DFT results

r²SCAN run on CmIr3P (space group I4mm, No. 107) finished: ΔHf = -0.8 eV/atom
r²SCAN run on CuZn2 (space group Pnma, No. 62) finished: ΔHf = -0.1 eV/atom; vs experiment: CuZn2 (phase not stated): formation enthalpy = -10.413 kcal/mol, or -0.15052 eV/atom
r2SCAN+rVV10 run on NaHgBr3 (space group P-1, No. 2) finished: ΔHf = -1.0 eV/atom
r²SCAN run on CuRhIrS4 (space group Imma) finished: ΔHf = -0.5 eV/atom
r²SCAN run on MnS (space group Amm2) finished: ΔHf = -1.0 eV/atom; vs experiment: MnS (α, Fm-3m): formation enthalpy = -51.01 kcal/mol (298 K, calorimetry)
r2SCAN+U run on BaFe4Sb2O12 (space group I4/m) finished: ΔHf = -1.9 eV/atom
r2SCAN+rVV10 run on C8H7F3O6PbS (space group P-1, No. 2) finished: ΔHf = -0.8 eV/atom
r²SCAN run on Ca3Co4Sn4 (space group I-43m, No. 217) finished: ΔHf = -0.3 eV/atom
r2SCAN+U run on Ba2CrAmO6 (space group Fm-3m) finished: ΔHf = -2.9 eV/atom
r2SCAN+rVV10 run on SrSn3Cl8 (space group Pm-3m) finished: ΔHf = -1.6 eV/atom
r²SCAN run on La5PdGa2 (space group Pbam, No. 55) finished: ΔHf = -0.5 eV/atom
r2SCAN+U run on RaNiCm2O5 (space group Immm, No. 71) finished: ΔHf = -2.9 eV/atom
r2SCAN+rVV10 run on C12H8Br2HgN4 (space group P-1) finished: ΔHf = 0.0 eV/atom
r²SCAN run on CuAg2Al6 (space group Immm, No. 71) finished: ΔHf = -0.1 eV/atom
r2SCAN+U+rVV10 run on CsCuCoBr5 (space group P-1, No. 2) finished: ΔHf = -0.9 eV/atom
r²SCAN run on Hf (space group Fm-3m) finished: ΔHf = 0.1 eV/atom
r2SCAN+rVV10 run on C15H12Cl4N4S4 (space group C2/c, No. 15) finished: ΔHf = 0.0 eV/atom
r²SCAN run on CsRbGeF6 (space group P312, No. 149) finished: ΔHf = -2.9 eV/atom
r²SCAN run on Na5AcO4 (space group C2/m, No. 12) finished: ΔHf = -1.9 eV/atom
r²SCAN run on MoGeAs (space group C2/m) finished: ΔHf = -0.2 eV/atom
r²SCAN run on Ti5PtSb3 (space group P63/mcm, No. 193) finished: ΔHf = -0.7 eV/atom
r²SCAN run on Ti4CuZnN2 (space group P-6m2, No. 187) finished: ΔHf = -1.1 eV/atom
r²SCAN run on MnAgAu6 (space group Amm2, No. 38) finished: ΔHf = -0.1 eV/atom
r2SCAN+rVV10 run on Cs3TlMg2Cl9 (space group P-3m1) finished: ΔHf = -2.1 eV/atom